formula & space group & system & method & remark & result \\
\hline
Zn substituting for one Al atom at a depth of 4.4 Å in Al/Ir-terminated IrAl(110) & - & - & BEEF-vdW on rescaled rev-vdW-DF2 geometries & the same calculation in rev-vdW-DF2 missed its lab check on pure metals & E_sub (Zn replacing Al, solid Zn and Al as references) 1.33 eV \\
low-density a-InGaZnO4 (ρ = 5.53 g/cm³) & - & O atom (bonded to 1 In, 1 Ga and 2 Zn; to 1 Ga and 2 Zn without the defect; 3.66 Å from the defect) at an O vacancy holding one H (charge +1; as H on metal; the missing O was bonded to 1 In, 2 Ga and 1 Zn; nearest metals Ga at 1.7 Å, In at 2.5 Å, Ga at 2.6 Å, Zn at 2.7 Å and Ga at 3.4 Å) & r2SCAN & such values missed their lab check; a learned potential made the glass & ¹⁷O C_Q 5.17 MHz; electric field gradient asymmetry parameter 0.73 \\
N loss from adsorbed MoO2N to give MoO2* and N* on β-Mo2N(001) with Mo/N termination & - & - & r²SCAN+rVV10//rev-vdW-DF2 & this method puts whole depositions too far uphill & ΔE_rxn (species adsorbed separately) -0.39 eV \\
Al7BN8 & #8 & C substituting for N (CN), ordered alloy, 2a site coordinated by 1 B and 3 Al at an average distance of 1.83 Å, chemical potentials set to those of the pure elements & HSE06 & not checked against measurements & energy of defect formation with the Fermi level at the gap centre 3.66 eV; favoured charge state with the Fermi energy at the middle of the band gap -1 e; defect formation energy ΔH_D,q (q = +3, E_F = E_V) 1.30 eV; defect formation energy ΔH_D,q (q = +2, E_F = E_V) 1.99 eV; defect formation energy ΔH_D,q (q = +1, E_F = E_V) 3.15 eV; defect formation energy ΔH_D,q (q = 0, E_F = E_V) 4.58 eV \\
Ni(111) with adsorbed CH3CH(C)NCHCNC(CH)CH2 & - & - & rev-vdW-DF2 & this method missed its lab check & formation energy relative to CH4(g), NH3(g) and H2(g) 9.83 eV \\
Si(110) covered with hydrogen except at the reacting site & - & band of the Ge-H stretch of GeH bonded to two Ge and two Si (one mode per cell) at the reacting site after the step GeH3* → GeH* + H2(g) (at two bonded surface atoms (Ge-GeH3 and Ge-H)), 1.3 nm² per periodic cell & r²SCAN+rVV10 & not checked against measurements; this method's intensities are noisy on Si and Ge, and weak ones by twofold or more; the product may have lower forms & IR band intensity per simulation cell (electric field along the surface normal) 4.7 km/mol \\
the gas-phase dissociative electron attachment e⁻ + ZnCl(Me-amd) → Zn(Me-amd) + Cl⁻ & - & Me-amd: N,N'-dimethylacetamidinato & ωB97M-V//ωB97X-D3(BJ) & not checked against measurements & E_th (thermochemical, 0 K) 1.11 eV \\
WHF + F channel of gas-phase WHF2 dissociation & - & - & CCSD(T)//ωB97X-D3(BJ) & not checked against measurements; a ground state's spin is unsure & dissociation energy at 0 K 5.85 eV \\